DFT results

Within r2SCAN+rVV10, a gain peak (mostly the O-H stretch of OH bonded to Si) in the infrared difference spectrum (after less before, reacting groups only, field normal to the surface, 20 cm-1 line width) of the step O-HfCl3* + MeNH2 → O-HfCl2(NHMe)* + HCl (earlier: HfCl4 binds at O-H and loses Cl as HCl) on (101) surface of α-cristobalite SiO<sub>2</sub> with 4.9 Q³ silanols/nm² (1.6 nm² cell) (remark: such values missed their lab check in r2SCAN+rVV10; the product may have lower forms) is found to have a harmonic frequency of 3828 cm^-1.